DFT results

Within r2SCAN-D4//ωB97X-D3(BJ), electron-induced heterolytic cleavage of an isolated Si2H6 molecule into SiH3⁺ and SiH3⁻ ions (remark: not checked against measurements) is found to have a thermodynamic energy threshold E_thr at 0 K of 10.08 eV.
the gas-phase electron-impact dissociative ionization RhO(OH)2 + e⁻ → O⁺ + Rh(OH)2 + 2e⁻ was studied in ωB97M-V//ωB97X-D3(BJ) (remark: not checked against measurements), where its thermodynamic energy threshold E_thr at 0 K equals 17.27 eV.
Within CCSD(T)//ωB97X-D3(BJ), the gas-phase dissociative electron attachment e⁻ + Se(iPr)2 → Se(iPr) + iPr⁻ (remark: not checked against measurements) is found to have a thermodynamic energy threshold E_thr at 0 K of 2.83 eV.
Within CCSD(T)//ωB97X-D3(BJ), the gas-phase electron-impact dissociative ionization Sb(CF3)Cl2 + e⁻ → Cl⁺ + Sb(CF3)Cl + 2e⁻ (remark: not checked against measurements) is found to have a thermodynamic energy threshold E_thr at 0 K of 16.23 eV.
Within PBE0-D3(BJ)//ωB97X-D3(BJ), dissociative ionization of gaseous La(SH)2 to La(SH)⁺ + SH + 2e⁻ by electron impact (remark: not checked against measurements) is found to have a thermodynamic energy threshold E_thr at 0 K of 9.42 eV.
Within r2SCAN-D4//ωB97X-D3(BJ), the gas-phase dissociative electron attachment e⁻ + Zr(NHMe)4 → Zr(NHMe)3 + NHMe⁻ (remark: not checked against measurements) is found to have a thermodynamic energy threshold E_thr at 0 K of 3.41 eV.
Within PBE0-D3(BJ)//ωB97X-D3(BJ), the gas-phase dissociative ionization e⁻ + Mo(SiH3)F5 → Mo(SiH3)F4 + F⁺ + 2 e⁻ (remark: not checked against measurements) is found to have a thermodynamic energy threshold E_thr at 0 K of 20.87 eV.
the gas-phase dissociative ionization e⁻ + Et2S2 → CH3CH2S⁺ (rearranged) + CH3CH2S + 2 e⁻ (parent molecule: diethyl disulfide) was studied in CCSD(T)//ωB97X-D3(BJ) (remark: not checked against measurements), where its thermodynamic energy threshold E_thr at 0 K equals 9.97 eV.
the gas-phase EI fragmentation IrH2Cl2 + e⁻ → [IrH2Cl]⁺ + Cl + 2e⁻ was studied in B2GP-PLYP-D3(BJ)//ωB97X-D3(BJ) (remark: not checked against measurements), where its thermodynamic energy threshold E_thr at 0 K equals 12.46 eV.
Within ωB97M-V//ωB97X-D3(BJ), the gas-phase dissociative ionization e⁻ + Cu(dmap) → Cu + dmap⁺ (rearranged) + 2 e⁻ (dmap: 1-dimethylamino-2-propoxo) (remark: not checked against measurements) is found to have a thermodynamic energy threshold E_thr at 0 K of 7.89 eV.
F⁻ production by DEA to gas-phase CH2FCHF with CH2FCH as the neutral fragment (parent molecule: 1,2-difluoroethyl radical) was studied in CCSD(T)//ωB97X-D3(BJ) (remark: not checked against measurements; a ground state's spin is unsure), where its thermodynamic energy threshold E_thr at 0 K equals 1.82 eV.
Within r2SCAN-D4//ωB97X-D3(BJ), the gas-phase EI fragmentation TiOI2 + e⁻ → [TiOI]⁺ + I + 2e⁻ (remark: not checked against measurements; includes a large, rough spin-orbit shift) is found to have a thermodynamic energy threshold E_thr at 0 K of 10.92 eV.
Within ωB97M-V//ωB97X-D3(BJ), the gas-phase dissociative ionization e⁻ + GeH2(PMe3) → GeH2⁺ (as loosely held pieces) + PMe3 + 2 e⁻ (remark: not checked against measurements) is found to have a thermodynamic energy threshold E_thr at 0 K of 10.11 eV.
H⁻ production by DEA to gas-phase SiHCl3 with SiCl3 as the neutral fragment was studied in PBE0-D3(BJ)//ωB97X-D3(BJ) (remark: not checked against measurements), where its thermodynamic energy threshold E_thr at 0 K equals 3.10 eV.
Within B2GP-PLYP-D3(BJ)//ωB97X-D3(BJ), the gas-phase EI fragmentation TeO2Br + e⁻ → [TeOBr]⁺ + O + 2e⁻ (remark: not checked against measurements) is found to have a thermodynamic energy threshold E_thr at 0 K of 11.15 eV.
dissociative electron ionisation of isolated PtCl(CO)2 (products: PtCl(CO), CO⁺, 2 e⁻) was studied in CCSD(T)//ωB97X-D3(BJ) (remark: not checked against measurements), where its thermodynamic energy threshold E_thr at 0 K equals 14.96 eV.